Simulation summary

| Compound | Symmetry | System | Functional | Remark | Result |
|---|---|---|---|---|---|
| Ga3AlAs2Sb2 | Pmm2 | -0.8% biaxial strain in the (100) plane | rev-vdW-DF2 | - | strain-induced change in total energy 1.127 meV per atom; mean in-plane stress (negative in compression) -0.893 GPa |
| Cu2InGaSe2S2 | Fmm2 | -2.25% uniaxial strain along [010] | r2SCAN | - | strain-induced change in total energy 3.313 meV per atom; uniaxial tensile stress (negative in compression) -2.202 GPa |
| AlBiSe | P21/m | +1.2% uniaxial strain along [010] | LDA | - | strain-induced change in total energy 0.719 meV per atom; uniaxial tensile stress (negative in compression) 0.738 GPa |
| Cs2AgAuTe2 | P-6m2 | +0.5% uniaxial strain along [0001] | PBEsol | - | strain-induced change in total energy 0.087 meV per atom; uniaxial tensile stress (negative in compression) 0.155 GPa |
| orthorhombic iron diselenide | - | +3% biaxial strain in the (010) plane | PET-OMAD-S (machine-learned potential) | - | strain-induced change in total energy 25.44 meV per atom; mean in-plane stress (negative in compression) 8.118 GPa |
| Na2CaHfTe4 | P2/m | -0.8% biaxial strain in the (001) plane | PET-OMAD-S (machine-learned potential) | - | strain-induced change in total energy 0.737 meV per atom; mean in-plane stress (negative in compression) -0.502 GPa |
| BaSrF2 | R-3m | -1.5% biaxial strain in the (0001) plane | PET-MAD-S 1.6 (machine-learned potential) | - | strain-induced change in total energy 2.844 meV per atom; mean in-plane stress (negative in compression) -1.081 GPa |
| Si (silicon) | Ia-3 | +2.4% uniaxial strain along [111] | PET-MAD-S 1.6 (machine-learned potential) | - | strain-induced change in total energy 5.271 meV per atom; uniaxial tensile stress (negative in compression) 3.751 GPa |
| Cs2MgI2Cl2 | I4/mmm | -2.25% uniaxial strain along [100], other dimensions held | SCAN+rVV10 | - | strain-induced change in total energy 2.367 meV per atom; uniaxial tensile stress (negative in compression) -0.859 GPa |
| L12 PtPd3 | Pm-3m | -2% biaxial strain in the (001) plane | PET-OMat-S (machine-learned potential) | - | strain-induced change in total energy 5.258 meV per atom; mean in-plane stress (negative in compression) -2.954 GPa |
| SiO2 | C2 | -2.4% biaxial strain in the (010) plane, other dimensions held | Tersoff (force field) | - | strain-induced change in total energy 8.735 meV per atom; mean in-plane stress (negative in compression) -3.695 GPa |
| Pb2SSe | C2/m | -2% biaxial strain in the (001) plane | r2SCAN | - | strain-induced change in total energy 7.541 meV per atom; mean in-plane stress (negative in compression) -2.197 GPa |
| GeCu2O4 | Fddd | +1% biaxial strain in the (110) plane | CHGNet 0.3.0 (machine-learned potential) | - | strain-induced change in total energy 0.515 meV per atom; mean in-plane stress (negative in compression) 0.653 GPa |
| H3SBr | R3m | -3% uniaxial strain along [1-100] | r2SCAN+D3(BJ) | doubtful: it relaxed to a cell whose proportions differ from the given one's by over 8% | strain-induced change in total energy 1.001 meV per atom; uniaxial tensile stress (negative in compression) -0.683 GPa |
| FrCsAt2 | P4/mmm | +1.6% biaxial strain in the (001) plane | PET-MAD-S 1.6 (machine-learned potential) | - | strain-induced change in total energy 1.428 meV per atom; mean in-plane stress (negative in compression) 0.242 GPa |
| Zn4SSe2Te | I-42m | -2% uniaxial strain along [001] | PBEsol | - | strain-induced change in total energy 1.353 meV per atom; uniaxial tensile stress (negative in compression) -0.928 GPa |
| Mg2PN3 | Cmc21 | -1% biaxial strain in the (100) plane | PBEsol | - | strain-induced change in total energy 1.992 meV per atom; mean in-plane stress (negative in compression) -2.801 GPa |
| double perovskite strontium aluminum tantalate | - | +3% biaxial strain in the (110) plane | PBEsol | - | strain-induced change in total energy 23.12 meV per atom; mean in-plane stress (negative in compression) 10.01 GPa |
| InGa4P3Sb2 | R3m | +1.5% biaxial strain in the (0001) plane | PET-OMAD-S+D3(BJ) (machine-learned potential) | - | strain-induced change in total energy 4.341 meV per atom; mean in-plane stress (negative in compression) 1.910 GPa |
| PtPdNi2Si2 | P4mm | -1.6% uniaxial strain along [001] | MACE-MPA-0 (machine-learned potential) | - | strain-induced change in total energy 2.181 meV per atom; uniaxial tensile stress (negative in compression) -3.390 GPa |
| CsNaSeF6 | P312 | -1% biaxial strain in the (0001) plane | LDA | - | strain-induced change in total energy 0.469 meV per atom; mean in-plane stress (negative in compression) -0.400 GPa |
| 2H-barium nickelate | P63/mmc | -3% uniaxial strain along [0001], other dimensions held | r2SCAN | - | strain-induced change in total energy 10.80 meV per atom; uniaxial tensile stress (negative in compression) -8.970 GPa |
| Cs2AgRhCl6 | P-3m1 | +1% biaxial strain in the (10-10) plane | r2SCAN | - | strain-induced change in total energy 0.432 meV per atom; mean in-plane stress (negative in compression) 0.233 GPa |
| Ba2H3Br | P-3m1 | +3% shear strain between [11-20] and [1-100] | r2SCAN | - | strain-induced change in total energy 1.292 meV per atom; shear stress σs 0.631 GPa |